{"compound": "ScAlN2", "space_group": "P3m1", "system": "neutral Al interstitial, 48-atom cell, from the pure elements", "method": "DFT (PBE)", "formation energy [eV]": 4.6}
{"compound": "Sn2Ge2SSe3", "space_group": "Pm", "system": "neutral germanium-site vacancy (site 2 of 4), 32-atom supercell, elemental reference states", "method": "rVV10", "formation energy [eV]": 1.6}
{"compound": "AlB2-type manganese diboride", "system": "neutral boron-site vacancy, B-rich environment, 24 atoms per supercell", "method": "DFT (PBE)", "formation energy [eV]": 0.7}
{"compound": "gallium antimonide-I", "system": "neutral antimony-site vacancy, Sb-rich environment, 32 atoms per supercell", "method": "DFT (PBEsol)", "formation energy [eV]": 2.9}
{"compound": "Rh3Al intermetallic", "space_group": "P6_3/mmc", "system": "neutral rhodium-site vacancy, Rh-rich environment, 24 atoms per supercell", "method": "DFT-LDA", "remark": "doubtful: it includes the strain energy of another functional's geometry", "formation energy [eV]": 2.0}
{"compound": "platinum", "space_group": "Fm-3m", "system": "neutral single vacancy, 27-atom supercell, elemental reference states", "method": "GFN1-xTB (tight binding)", "formation energy [eV]": -0.3, "expt.": "Pt (Fm-3m): vacancy formation energy 1.3 eV (approximate value)"}
{"compound": "lithium hydrosulfide", "space_group": "Pmc2_1", "system": "neutral sulfur-site vacancy (site 2 of 2), 24-atom supercell, elemental reference states", "method": "r2SCAN meta-GGA", "formation energy [eV]": 2.5}
{"compound": "iron palladium silicide (FePdSi4)", "space_group": "R-3m", "system": "neutral silicon-site vacancy (7-fold site), 24-atom supercell, elemental reference states", "method": "AM05", "remark": "doubtful: it includes the strain energy of another functional's geometry", "formation energy [eV]": 1.7}
{"compound": "InAlO3", "space_group": "R32", "system": "neutral O vacancy (4-fold site), 40-atom cell, from the pure elements", "method": "PBEsol+D3", "remark": "doubtful: it includes the strain energy of another functional's geometry", "formation energy [eV]": 3.7}
{"compound": "silver zinc germanide (Ag3Zn3Ge2)", "space_group": "Pmm2", "system": "neutral silver-site vacancy (site 1 of 2), 32-atom supercell, elemental reference states", "method": "r2SCAN meta-GGA", "remark": "doubtful: it includes the strain energy of another functional's geometry", "formation energy [eV]": 0.3}
{"compound": "trigonal Te", "space_group": "P3221", "system": "neutral F interstitial, 27-atom cell, from the pure elements", "method": "rev-vdW-DF2", "remark": "doubtful: the k-mesh, or the interpolation on it, may be too coarse", "formation energy [eV]": -1.7}
{"compound": "SnSi2Ge3", "space_group": "P3m1", "system": "neutral Sn interstitial, 24-atom cell, from the pure elements", "method": "RPBE", "remark": "doubtful: it includes the strain energy of another functional's geometry", "formation energy [eV]": 3.2}
{"compound": "scandium tin oxide (Sc4SnO8)", "space_group": "C2/m", "system": "neutral oxygen-site vacancy (next to 1 Sc and 2 Sn), 26-atom supercell, elemental reference states", "method": "r2SCAN meta-GGA", "remark": "doubtful: it includes the strain energy of another functional's geometry", "formation energy [eV]": 5.2}
{"compound": "Ag3Cu2In intermetallic", "space_group": "P-6m2", "system": "neutral copper-on-indium antisite defect, 24-atom supercell, elemental reference states", "method": "DFT (PBE)", "formation energy [eV]": -0.6}
{"compound": "Hf2ZrSi3N8", "space_group": "P1", "system": "neutral N vacancy (site 1 of 8), 28-atom cell, from the pure elements", "method": "DFT (PBE)", "remark": "doubtful: it includes the strain energy of another functional's geometry", "formation energy [eV]": 3.6}
{"compound": "thorium cobalt silicide (ThCoSi3)", "space_group": "I4mm", "system": "neutral thorium-on-cobalt antisite defect, 25-atom supercell, elemental reference states", "method": "r2SCAN meta-GGA", "formation energy [eV]": 7.4}
{"compound": "potassium lithium silver iodide (KLiAgI3)", "space_group": "Pmm2", "system": "neutral lithium-site vacancy, 24-atom supercell, elemental reference states", "method": "DFT (PBE)", "remark": "doubtful: it includes the strain energy of another functional's geometry", "formation energy [eV]": 2.8}
{"compound": "tantalum vanadium carbide (TaVC)", "space_group": "P3m1", "system": "neutral tantalum-on-vanadium antisite defect, 27-atom supercell, elemental reference states", "method": "DFT-LDA", "remark": "doubtful: it includes the strain energy of another functional's geometry", "formation energy [eV]": -0.3}
{"compound": "Hf3Ti3N4O6", "space_group": "Amm2", "system": "neutral oxygen-site vacancy (next to 4 Ti), 48-atom supercell, elemental reference states", "method": "r2SCAN+D3(BJ)-ATM", "remark": "doubtful: it includes the strain energy of another functional's geometry", "formation energy [eV]": 5.4}
{"compound": "iron nickel fluoride (FeNiF4)", "space_group": "Cmmm", "system": "neutral hydrogen at an interstitial site, 24-atom supercell, elemental reference states", "method": "AM05", "formation energy [eV]": 0.8}
{"compound": "alpha-CsCl", "space_group": "Pm-3m", "system": "neutral O interstitial, 32-atom cell, Cs-rich", "method": "SevenNet-0 (machine-learned potential)", "formation energy [eV]": 1.0}
{"compound": "barium lanthanum tantalum oxide (Ba2LaTaO6)", "space_group": "R-3", "system": "neutral lithium at an interstitial site, 30-atom supercell, elemental reference states", "method": "r2SCAN+rVV10", "remark": "doubtful: it includes the strain energy of another functional's geometry", "formation energy [eV]": 2.0}
{"compound": "YPtIn", "space_group": "P31m", "system": "neutral Pt vacancy (next to 3 In and 6 Y), 27-atom cell, from the pure elements", "method": "r2SCAN meta-GGA", "formation energy [eV]": 2.9}
{"compound": "Ti2Si3C5", "space_group": "R3m", "system": "neutral silicon-site vacancy (site 3 of 3), 40-atom supercell, elemental reference states", "method": "SevenNet-l3i5+D3(BJ) (machine-learned potential)", "remark": "doubtful: the cell, or its vacuum, may be too small for this result", "formation energy [eV]": 5.4}